First-principles data

- one H2O molecule incorporated in a-InGaZnO4 (intact or as two OH groups), charge 0, as two hydroxyls, with O bonded to Zn at 2.03 Å, Zn at 2.20 Å, In at 2.29 Å, and O bonded to In at 2.18 Å, In at 2.19 Å: DFT-r2SCAN (remark: a learned potential made the glass) harmonic frequency of the defect's highest localized mode with the host clamped 3542 cm-1, mean QTAIM charge of those O atoms -1.27 e